DFT results

When the etch step (*O)2(*S)SiF + HF(g) → (*O)(*S)SiF2 + *OH (HF breaking the Si-O back bond; S in place of one of the site's O neighbours) on OH-covered SiO2 (101) surface (α-cristobalite model) with 4.9 (Si-O)3Si-OH groups per nm² (A = 1.63 nm² per surface cell) is calculated with transition-state theory on RPBE//r2SCAN+rVV10 (remark: r2SCAN+rVV10 missed its lab check on barriers), the log10 of the rate per vacant site in s⁻¹ for barrier crossing from the gas phase, 1 Torr and 25 °C is -19.0, the log10 of the rate per vacant site in s⁻¹ for barrier crossing from the gas phase, 1 Torr and 250 °C is -9.9, the log10 of the rate per vacant site in s⁻¹ for barrier crossing from the gas phase, 1 Torr and 600 °C is -4.9, the log10 of the unimolecular rate constant in s⁻¹ at 25 °C, adsorbed state to transition state is -15.0, the log10 of the unimolecular rate constant in s⁻¹ at 250 °C, adsorbed state to transition state is -3.2 and the log10 of the unimolecular rate constant in s⁻¹ at 600 °C, adsorbed state to transition state is 3.1.
When a Ga atom (neighbours O at 1.82, 1.83, 1.89 and 1.93 Å; nearest metal Ga at 3.08 Å; 2.25 Å from the defect) at interstitial H (charge 0; as H on metal; nearest metals Ga at 1.8 Å, Ga at 2.2 Å, Ga at 2.6 Å, Ga at 2.8 Å and Ga at 3.4 Å) in amorphous form of Ga2O3 is calculated with DFT (r2SCAN) (remark: a learned potential made the glass; this form is never the stable one in HSE06), the s-projected atomic spin population (PAW sphere) is -0.005 electrons, the atomic p spin population (PAW sphere) is -0.008 electrons and the on-site d spin population (PAW sphere) is 0.001 electrons.
We ran DFT (r2SCAN) on a Ga atom (bonded to 4 O; 3.30 Å from the defect) at an O vacancy (charge +2; the missing O was bonded to 2 In, 1 Ga and 1 Zn; nearest metals Zn at 2.2 Å, In at 2.5 Å, In at 2.6 Å, Ga at 3.0 Å and Ga at 3.3 Å) in amorphous InGaZnO4 with a low mass density of 5.53 g cm⁻³ (remark: not checked against measurements; a learned potential made the glass; includes a lasting rearrangement of the glass; without the cell's charged background, about 0.2 eV higher per unit of positive charge; with the core hole its sign may differ) and found that its initial-state Ga 1s core-level shift (CLS) from the mean Ga binding energy in the defect-free film is 0.32 eV and its initial-state contribution to the Ga 1s binding energy shift, referenced to the same atom with no defect present is -0.01 eV.
We ran DFT (r2SCAN) on one oxygen atom introduced into the amorphous Ti37Al27C36 structure (one structural model, energetically preferred site, distances to Al: 1.75, 1.77, 1.83 Å) (remark: a learned potential made the glass) and found that its lowest of the three O vibrational frequencies with host atoms fixed is 223 cm^-1, its middle of the three O normal-mode frequencies in a rigid host is 545 cm^-1 and its ω_max of the three O vibrational modes in the frozen-host approximation is 735 cm^-1.
When the reaction Cu(hfac)2* → Cu(CF3C(O)CC(CF3)O)(hfac)* + H* on Cu(111) (hfac: hexafluoroacetylacetonate) is calculated with RPBE//rev-vdW-DF2 (remark: the barrier may be too low, as DFT didn't follow the whole path), the ETS − E(gas-phase reactant) is 2.06 eV.
We ran binary-encounter-Bethe (BEB) theory on Hartree-Fock orbitals with an ωB97M-V threshold on gaseous SiH3(OCH2CF3) (name: (2,2,2-trifluoroethoxy)silane) (remark: not checked against measurements) and found that its total EI cross section (12 eV) is 0.0803 Å², its total EI cross section (15 eV) is 0.573 Å², its total EI cross section (20 eV) is 2.12 Å², its total EI cross section (30 eV) is 5.66 Å², its total EI cross section (50 eV) is 9.37 Å² and its total EI cross section (70 eV) is 10.7 Å².
We ran PBE0-D3(BJ)//ωB97X-D3(BJ) on the gas-phase ion-pair formation e⁻ + mmp → CH3OCH2C(CH3)2⁺ + O⁻ + e⁻ (parent molecule: 1-methoxy-2-methyl-2-propoxyl radical) (remark: not checked against measurements) and found that its thermochemical reaction threshold ΔE(0 K) is 9.17 eV.
We ran transition-state theory on optB88-vdW//r2SCAN+rVV10 on the reaction HfCl4 → HfCl3* + Cl* at a full inhibitor layer of hexanethiol (bound by HexSH → C6H13S* + ½ H2; 5.7 per nm²), less one molecule per cell, on bare Ru(0001) slab (cell footprint 1.57 nm², gas pressure set to 10 Pa) (remark: not checked against measurements; from a constrained structure, not a true saddle; the inhibitors move aside, over an unknown barrier; the top may be a constrained point on the way into the layer; with estimated vibrations) and found that its log10 of the rate constant from the adsorbed state in s⁻¹ at 250 °C is 0.6.
When the ligand transfer F* + SiCl3(CH3) → Cl* + SiFCl2(CH3), which hands Cl to a top Hf atom (originally bonded to 5 F and 3 O) on fluorinated (-111) surface of monoclinic HfO2 with 18.3 F atoms per nm² (A = 1.31 nm² per surface cell) is calculated with transition-state theory on r2SCAN+rVV10 (remark: this method missed its lab check on barriers; the products lie above the transition state; the starting site has a lower form; the surface is metastable, as it has a lower form), the log10 of the rate per vacant site in s⁻¹ for barrier crossing from the gas phase, 1 Torr and 150 °C is -7.6, the log10 of the rate per vacant site in s⁻¹ for barrier crossing from the gas phase, 1 Torr and 250 °C is -6.1, the log10 of the rate per vacant site in s⁻¹ for barrier crossing from the gas phase, 1 Torr and 350 °C is -5.1, the log10 of the unimolecular rate constant in s⁻¹ at 150 °C, adsorbed state to transition state is -1.3, the log10 of the unimolecular rate constant in s⁻¹ at 250 °C, adsorbed state to transition state is 1.0 and the log10 of the unimolecular rate constant in s⁻¹ at 350 °C, adsorbed state to transition state is 2.6.
We ran TASK on r2SCAN geometries on Ge (Fd-3m) doped with 1.85 at.% substitutional N (8.1×10²⁰ cm⁻³) (periodic charge-neutral doping, pristine r2SCAN lattice constants, SOC not included, using the L-valley conduction band edge) (remark: not checked against measurements) and found that its VBM shift upon doping, with host-core alignment is -0.075 eV, its unfolded weight at the valence band edge Ev is 92 % and its projection of the VBM state onto N is 1.7 %.
We ran rev-vdW-DF2 on the reaction Al(N(CH3)2)(Cp)* → Al(N(CH3)2)* + (Cp)* on Al/Rh-terminated RhAl(110) (remark: this method missed its lab check; no saddle, and the path may rise further; the top lies below the separated reactants or products) and found that its maximum energy along the proposed reaction path, relative to the adsorbed reactant is -0.01 eV.
When the ligand transfer F* + HI → I* + HF, which hands I to a top Zr atom (originally bonded to 5 F and 3 O) on fluorinated (-111) surface of monoclinic ZrO2 with 18.0 F atoms per nm² (A = 1.33 nm² per surface cell) is calculated with transition-state theory on ωB97M-V//r2SCAN+rVV10 (remark: r2SCAN+rVV10 missed its lab check on barriers; a lower path may exist; the starting site has a lower form; the surface is metastable, as it has a lower form), the log10 of the rate per vacant site in s⁻¹ for barrier crossing from the gas phase, 1 Torr and 150 °C is -5.4, the log10 of the rate per vacant site in s⁻¹ for barrier crossing from the gas phase, 1 Torr and 250 °C is -3.9, the log10 of the rate per vacant site in s⁻¹ for barrier crossing from the gas phase, 1 Torr and 350 °C is -2.8, the log10 of the unimolecular rate constant in s⁻¹ at 150 °C, adsorbed state to transition state is 0.1, the log10 of the unimolecular rate constant in s⁻¹ at 250 °C, adsorbed state to transition state is 2.4 and the log10 of the unimolecular rate constant in s⁻¹ at 350 °C, adsorbed state to transition state is 4.0.